1. BaTa7O9 (space group No. 123): rSCAN electronic DOS in a window of about ±0.4 eV centered on the Fermi energy 0.190 states/eV per atom
2. Mn2Ni2PdCu (space group No. 139), ordering with I4/mmm symmetry, 67% of pairs unlike: DFT-r2SCAN electronic DOS in a window of about ±0.4 eV centered on the Fermi energy 0.402 states/eV per atom, spin polarization ratio near the Fermi energy -24.80 %, maximum atom-resolved spin moment 3.876 μ_B
3. Nb3PtO8 (space group No. 8): DFT-HSE06 electronic DOS in a window of about ±0.4 eV centered on the Fermi energy 0.228 states/eV per atom
4. Ge5Si2C7 (space group No. 160): TM electronic DOS in a window of about ±0.4 eV centered on the Fermi energy 0.181 states/eV per atom
5. Cr4Al11 (space group No. 2): DFT-r2SCAN electronic DOS in a window of about ±0.4 eV centered on the Fermi energy 0.373 states/eV per atom, spin polarization ratio near the Fermi energy -46.92 %, maximum atom-resolved spin moment 2.110 μ_B
6. YRu3AlSn (space group No. 191): MS2 electronic DOS in a window of about ±0.4 eV centered on the Fermi energy 1.039 states/eV per atom
7. FeZn12 (space group No. 204): HSE12s electronic DOS in a window of about ±0.4 eV centered on the Fermi energy 0.267 states/eV per atom, spin polarization ratio near the Fermi energy 0.62 %, maximum atom-resolved spin moment 3.136 μ_B
8. Ir2CoRuSi2 (space group No. 156): HISS electronic DOS in a window of about ±0.4 eV centered on the Fermi energy 0.367 states/eV per atom
9. MnH2 (space group No. 139), external pressure of 10 GPa: DFT (LDA) (remark: not the ground state) electronic DOS in a window of about ±0.4 eV centered on the Fermi energy 0.804 states/eV per atom, maximum atom-resolved spin moment 0.000 μ_B
10. Zr6Co4AgAu (space group No. 139), -0.5% [001] uniaxial strain: DFT-r2SCAN electronic DOS in a window of about ±0.4 eV centered on the Fermi energy 1.083 states/eV per atom, strain energy E_s -0.009 meV per atom, applied uniaxial stress (σ > 0 for tension) -0.231 GPa
11. TiSb4 (space group No. 72): rVV10 electronic DOS in a window of about ±0.4 eV centered on the Fermi energy 0.629 states/eV per atom, maximum zone-centre vibrational frequency of the computational cell 269.6 cm^-1
12. In4Al2N5P (space group No. 156): DFT-HSE06 electronic DOS in a window of about ±0.4 eV centered on the Fermi energy 0.046 states/eV per atom
13. ordered GeS0.2SeTe0.8 (space group No. 156): vdW-DF-C09 electronic DOS in a window of about ±0.4 eV centered on the Fermi energy 0.463 states/eV per atom
14. Ti6W5Al (space group No. 71): vdW-DF2 electronic DOS in a window of about ±0.4 eV centered on the Fermi energy 1.136 states/eV per atom
15. Rh4AuMg3 (space group No. 65): DFT-r2SCAN electronic DOS in a window of about ±0.4 eV centered on the Fermi energy 0.826 states/eV per atom, energy relative to the P4/mmm ordering 0.324 meV per atom
16. Nb2TaVSn4Sb4 (space group No. 107): DFT-PBEsol electronic DOS in a window of about ±0.4 eV centered on the Fermi energy 0.392 states/eV per atom
17. SrAuIn (space group Pnma), +0.75% biaxial strain in the (001) plane: DFT-HSE06 electronic DOS in a window of about ±0.4 eV centered on the Fermi energy 0.394 states/eV per atom, strain energy E_s 0.478 meV per atom, mean biaxial stress (tension positive) 0.405 GPa
18. Ta2TiGe3C6 (space group No. 156): DFT-PBEsol electronic DOS in a window of about ±0.4 eV centered on the Fermi energy 0.301 states/eV per atom
19. TiNbCo2Cu (space group No. 26): DFT-r2SCAN electronic DOS in a window of about ±0.4 eV centered on the Fermi energy 0.776 states/eV per atom
20. Sn6S5 (space group No. 12), keeping the Pb6S5 lattice: TM electronic DOS in a window of about ±0.4 eV centered on the Fermi energy 0.340 states/eV per atom
21. TiWMo2Si2Ge6 (space group No. 44): v2-sregTM electronic DOS in a window of about ±0.4 eV centered on the Fermi energy 0.323 states/eV per atom
22. ZrNbSe3Te (space group No. 6), under biaxial strain of +1.5% in the (001) plane: rVV10 electronic DOS in a window of about ±0.4 eV centered on the Fermi energy 0.577 states/eV per atom, strain energy E_s 4.317 meV per atom, mean biaxial stress (tension positive) 1.703 GPa
23. PtNi6AgAl8 (space group Cmmm): DFT-r2SCAN electronic DOS in a window of about ±0.4 eV centered on the Fermi energy 0.364 states/eV per atom
24. ordered Ta0.25Nb0.75CoP (space group No. 6), external pressure of 9 GPa: DFT-HSE06 electronic DOS in a window of about ±0.4 eV centered on the Fermi energy 0.448 states/eV per atom
25. ScMn2Al5 (space group I4/mmm): DFT (LDA) electronic DOS in a window of about ±0.4 eV centered on the Fermi energy 0.476 states/eV per atom, maximum atom-resolved spin moment 2.058 μ_B
26. Zr4Ti4CdAg3 (space group No. 107), keeping the Zr4Ti4CuAg3 lattice: DFT-r2SCAN electronic DOS in a window of about ±0.4 eV centered on the Fermi energy 0.787 states/eV per atom
27. SnSi4C (space group No. 156), under biaxial strain of -3% in the (0001) plane: v2-sregTM electronic DOS in a window of about ±0.4 eV centered on the Fermi energy 0.244 states/eV per atom
28. Ag3Te6BrCl2 (space group No. 1), external pressure of 6 GPa: DFT-HSE06 (remark: doubtful: the average over energy may be far from the value at the Fermi level itself, and can even change the other way) electronic DOS in a window of about ±0.4 eV centered on the Fermi energy 0.155 states/eV per atom
29. Mg2Pd5Ag3Au2 (space group No. 8), external pressure of 7.5 GPa: DFT-PBEsol electronic DOS in a window of about ±0.4 eV centered on the Fermi energy 0.361 states/eV per atom
30. MnFeCo2Pb2 (space group No. 26): MGGAC electronic DOS in a window of about ±0.4 eV centered on the Fermi energy 0.536 states/eV per atom, spin polarization ratio near the Fermi energy -37.07 %, maximum atom-resolved spin moment 3.741 μ_B
31. Zr4NiGa (space group P4/mcc), at 6 GPa: WC electronic DOS in a window of about ±0.4 eV centered on the Fermi energy 1.201 states/eV per atom
32. NiPd7B4 (space group No. 8): DFT-HSE06 electronic DOS in a window of about ±0.4 eV centered on the Fermi energy 0.211 states/eV per atom